Calculated properties

| formula | symmetry | case | theory | remark | surface energy [J/m2] |
|---|---|---|---|---|---|
| MgGeAs2 | I-42d | (110) surface | r2SCAN | - | 0.67 |
| Ca2SF2 | P-3m1 | (0001) surface | r2SCAN | - | 0.52 |
| B2 C2 Sr1(001) slab | #140 | - | r2SCAN | may be polar | 1.77 |
| Al2 Ga1 N5 Si1 Zn1(102) slab | #4 | - | r2SCAN | - | 2.04 |
| yttrium hafnium boride YHfB4 | #191 | (0001) surface | r2SCAN | - | 2.81 |
| Ag3Al5S9 | P21 | (100) surface | r2SCAN+rVV10 | - | 0.30 |
| chromium tin oxide Cr2SnO6 | #136 | (110) surface | r2SCAN | - | 1.00 |
| O25 P6 Si5(0001) slab | #148 | - | r2SCAN+rVV10 | may be polar | 1.67 |
| lithium nickel silicide LiNi2Si2 | #139 | (103) surface, no spin | PBEsol | - | 1.39 |
| cadmium iridium selenide CdIr2Se4 | #227 | (110) surface | r2SCAN | may be polar | 0.99 |
| nickel copper germanide NiCu5Ge2 | #123 | (113) surface, no spin | r2SCAN | - | 1.23 |
| Mg-Re-Al compound MgRe2Al | #99 | (001) surface | PBEsol | - | 1.14 |